Relaxed structures from a DFT study of the reaction OH* + HCOOH → O2CH* + H2O (surface group's replacement) on hydroxylated bixbyite In2O3(111), with 3.4 bridging OH per nm²

They can include metastable forms and reference structures, such as a clean host or a free molecule. Learned potentials proposed many of the starting structures, and made any amorphous part.

A slab (CH12In48O79), relaxed in r2SCAN+rVV10 with the first 49 atoms held:
140
Lattice="14.3236 0 0 -7.1618 12.4046 0 0 0 27.5" pbc="T T F"
H 4.276 0.312 6.001
H 11.913 3.546 6
H 5.291 8.563 6
H 0.086 6.326 6.257
H -1.729 9.163 6.256
H 1.632 9.319 6.257
O 4.125 0.157 6.938
O 12.12 3.493 6.937
O 5.232 8.755 6.94
O -0.043 6.332 7.211
O 1.694 9.202 7.21
O -1.659 9.272 7.21
O 3.449 5.996 7.622
O -3.696 6.416 7.621
O 0.241 12.394 7.621
O 8.838 3.029 7.812
O 5.363 3.233 7.812
O 7.277 6.14 7.812
O 10.528 0.13 7.859
O 2.008 3.218 7.858
O 8.942 9.052 7.859
In -1.904 5.331 8.169
In 3.492 8.091 8.17
In -1.595 11.385 8.169
In 3.666 1.933 8.328
In 7.031 1.986 8.265
In 10.812 2.209 8.328
In 9.084 5.096 8.264
In 5.364 5.319 8.264
In 7 8.26 8.328
In -0.003 8.269 8.389
In 1.7 5.216 8.525
In -3.497 8.32 8.525
In 1.79 11.269 8.525
In 0.347 2.245 8.673
In -5.394 10.978 8.673
In 5.04 11.583 8.672
O 1.87 0.644 8.817
O 12.826 1.298 8.816
O 6.782 10.46 8.818
O -0.257 4.351 9.133
O 3.517 10.007 9.134
O -3.268 10.448 9.133
O 5.279 0.783 9.196
O 11.002 4.181 9.196
O 5.198 7.437 9.195
O -1.653 7.294 9.305
O 1.667 7.327 9.305
O -0.021 10.185 9.306
O 7.33 2.221 10.34
O 5.455 4.945 10.324
O 8.721 5.187 10.335
O 3.478 2.351 10.516
O 7.451 8.208 10.524
O 10.542 1.83 10.552
O 1.944 4.886 10.685
O -3.907 8.27 10.687
O 1.954 11.651 10.711
O 0.297 2.027 10.84
O -5.56 11.14 10.838
O 5.261 11.648 10.845
In 12.546 1.351 11.15
In 2.06 0.874 11.152
In 5.41 1.292 11.198
In 10.496 4.031 11.209
In 5.57 7.069 11.206
In 6.889 10.181 11.164
In 0.005 4.146 11.305
In -3.584 10.329 11.306
In 3.575 10.336 11.313
In 7.161 4.113 11.365
In 1.786 6.929 11.448
In 8.763 1.18 11.548
In 3.819 4.224 11.455
In 8.904 6.974 11.461
In -2.062 7.388 11.454
In 0.262 10.494 11.464
O -0.291 6.257 11.768
O 1.882 9.031 11.768
O -1.602 9.534 11.772
O -1.924 3.393 11.931
O 5.193 9.039 11.948
O -3.266 12.385 11.933
O 6.866 0.061 12.145
O 10.839 5.916 12.131
O 3.764 6.434 12.123
O 5.582 3.049 12.366
O 8.889 3.273 12.394
O 6.999 6.015 12.372
O 1.652 0.996 13.29
O 12.691 0.954 13.285
O 7.203 10.48 13.29
O 0.275 3.962 13.48
O 3.317 4.095 13.457
O 9.022 7.47 13.462
O -3.899 10.183 13.457
O 3.6 10.674 13.489
O 9.085 0.76 13.626
O 1.491 6.988 13.794
O -1.868 7.621 13.787
O 0.361 10.222 13.841
In 2.099 9.089 13.934
In -0.343 6.046 13.951
In -1.79 9.68 13.953
In -1.67 3.084 14.09
In 5.367 9.423 14.114
In -3.71 12.348 14.091
In -7.13 12.4 14.198
In 7.18 0.055 14.335
In 3.496 6.075 14.323
In 10.654 6.342 14.327
In 10.946 0.206 14.412
In 5.203 3.203 14.441
In 7.282 6.289 14.446
In 8.75 9.291 14.446
In 1.893 2.948 14.465
In 8.952 2.957 14.48
O -1.991 5.074 14.781
O 3.776 8.16 14.77
O -1.866 11.599 14.759
O 7.012 2.18 14.861
O 8.957 5.051 14.896
O 5.456 5.266 14.888
O 3.665 1.85 15.026
O 10.91 2.305 14.965
O 6.915 8.3 15.03
O 5.562 11.431 15.336
O 0.037 1.949 15.389
O -5.466 11.414 15.383
O 2.172 4.801 15.693
O -4.095 8.138 15.679
H -0.102 1.957 16.342
H 5.442 11.381 16.291
H -5.392 11.54 16.335
O 3.057 11.943 16.386
O 0.796 11.998 16.35
H 2.347 4.772 16.638
H -4.192 8.018 16.627
C 1.909 11.866 16.899
H 1.89 11.64 17.98

A slab (CH12In48O79), relaxed in r2SCAN+rVV10 with the first 49 atoms held:
140
Lattice="14.3236 0 0 -7.1618 12.4046 0 0 0 27.5" pbc="T T F"
H 4.276 0.312 6.001
H 11.913 3.546 6
H 5.291 8.563 6
H 0.086 6.326 6.257
H -1.729 9.163 6.256
H 1.632 9.319 6.257
O 4.125 0.157 6.938
O 12.12 3.493 6.937
O 5.232 8.755 6.94
O -0.043 6.332 7.211
O 1.694 9.202 7.21
O -1.659 9.272 7.21
O 3.449 5.996 7.621
O -3.697 6.417 7.621
O 0.241 12.394 7.621
O 8.838 3.029 7.812
O 5.363 3.233 7.812
O 7.277 6.14 7.812
O 10.528 0.131 7.859
O 2.008 3.218 7.858
O 8.942 9.053 7.859
In -1.904 5.331 8.169
In 3.492 8.091 8.17
In -1.595 11.385 8.169
In 3.666 1.933 8.328
In 7.031 1.986 8.265
In 10.812 2.209 8.328
In 9.084 5.096 8.264
In 5.364 5.319 8.264
In 7 8.26 8.328
In -0.003 8.269 8.389
In 1.7 5.216 8.525
In -3.497 8.32 8.525
In 1.79 11.269 8.525
In 0.347 2.245 8.673
In -5.394 10.978 8.673
In 5.04 11.583 8.672
O 1.87 0.644 8.817
O 12.826 1.298 8.816
O 6.782 10.46 8.818
O -0.257 4.351 9.133
O 3.517 10.007 9.134
O -3.268 10.448 9.133
O 5.279 0.783 9.196
O 11.002 4.181 9.196
O 5.197 7.437 9.195
O -1.653 7.294 9.305
O 1.667 7.327 9.305
O -0.021 10.185 9.306
O 7.328 2.242 10.331
O 5.458 4.938 10.325
O 8.726 5.186 10.34
O 10.546 1.832 10.547
O 3.472 2.357 10.519
O 7.458 8.205 10.52
O 1.937 4.896 10.689
O -3.906 8.271 10.689
O 1.96 11.647 10.709
O 0.297 2.029 10.841
O -5.558 11.14 10.842
O 5.261 11.646 10.844
In 2.053 0.873 11.158
In 5.385 1.32 11.18
In 12.549 1.345 11.151
In 10.499 4.03 11.209
In 5.571 7.065 11.204
In 6.891 10.18 11.159
In 0.005 4.153 11.308
In -3.58 10.331 11.306
In 3.574 10.322 11.327
In 7.164 4.119 11.371
In 8.764 1.183 11.514
In 3.811 4.237 11.457
In 1.789 6.952 11.473
In 8.908 6.975 11.462
In -2.059 7.386 11.456
In 0.275 10.47 11.458
O -0.285 6.262 11.782
O 1.893 9.038 11.821
O -1.609 9.529 11.763
O -1.924 3.387 11.932
O 5.208 9.035 11.93
O -3.269 12.391 11.945
O 6.847 0.074 12.056
O 10.844 5.912 12.131
O 3.766 6.417 12.11
O 5.592 3.046 12.382
O 8.89 3.258 12.397
O 7.001 6.019 12.376
O 12.681 0.945 13.288
O 1.641 0.99 13.297
O 7.207 10.471 13.297
O 0.272 3.96 13.482
O 3.318 4.087 13.461
O 9.034 7.463 13.465
O -3.887 10.189 13.471
O 3.635 10.671 13.49
O 9.053 0.737 13.613
O 1.489 7.024 13.828
O -1.864 7.622 13.796
O 0.328 10.301 13.76
In -1.779 9.682 13.944
In -0.329 6.051 13.967
In -1.675 3.072 14.089
In 2.103 9.141 14.069
In 5.391 9.398 14.097
In -3.726 12.345 14.1
In 7.109 0.076 14.172
In -7.144 12.393 14.202
In 3.503 6.072 14.318
In 10.661 6.332 14.327
In 10.925 0.177 14.417
In 1.885 2.947 14.468
In 8.947 2.934 14.482
In 5.194 3.192 14.45
In 7.286 6.28 14.453
In 8.765 9.28 14.457
O 3.852 8.111 14.7
O -1.989 5.063 14.779
O -1.861 11.61 14.79
O 7.005 2.121 14.881
O 8.957 5.027 14.89
O 5.473 5.238 14.894
O 3.658 1.842 15.033
O 10.9 2.268 14.96
O 6.944 8.293 15.046
O 0.03 1.947 15.391
O -5.471 11.411 15.392
O 5.542 11.448 15.372
O 2.175 4.793 15.686
O -4.087 8.122 15.689
O 1.881 9.831 16.171
H -0.112 1.962 16.344
H 5.538 11.373 16.332
H -5.391 11.54 16.343
O 2.709 11.939 16.266
H 2.3 4.799 16.639
H -4.198 7.992 16.634
C 2.162 10.907 16.741
H 1.883 10.97 17.808
